DFT results

Crystal  Space group  Functional  Remark  Result
C12H18Cl3NO2Si2Ti  P-1  r2SCAN+rVV10  -  mean atoms-in-molecules (AIM) charge on N -1.99 e; mean atoms-in-molecules (AIM) charge on H 0.06 e; mean atoms-in-molecules (AIM) charge on Ti 2.04 e; mean atoms-in-molecules (AIM) charge on Si 3.00 e; mean atoms-in-molecules (AIM) charge on C -0.26 e; mean atoms-in-molecules (AIM) charge on O -1.14 e
Co2PaUO8  I-4m2  HSE  -  calculated band gap 2.09 eV
KNdS2O8  P-1  HSE  4f levels left out  calculated band gap 7.52 eV
Pt4BaB  P6/mmm  r²SCAN  -  absorption cross section per unit volume of a small sphere in water from 400 to 700 nm 15 μm²/μm³; absorption cross section per unit volume of a small sphere in water from 700 to 1350 nm 4.7 μm²/μm³
Fe3Cs4F10  Cmce  HSE  -  magnitude of the largest Fe magnetic moment within atomic spheres 3.47 μ_B
K3NpV2Se6  C2/m  r2SCAN+rVV10  -  distance between the nearest vanadium and selenium atoms 2.65 angstrom; distance between the nearest neptunium and selenium atoms 2.82 angstrom; distance between the nearest potassium and selenium atoms 3.15 angstrom
Y4RhS3  Cmmm  r²SCAN  -  average Bader volume of Y 15.3 Å³; average Bader volume of Rh 31.4 Å³; average Bader volume of S 27.8 Å³
C17H14ClFN2O  P-1  r2SCAN+rVV10  -  Cl NQCC (absolute value) 67.4 MHz; max. NQR freq. (Cl) 33.8 MHz; F-site Vzz 27.2 ×10²¹ V/m²; EFG asymmetry parameter η at the F site 0.20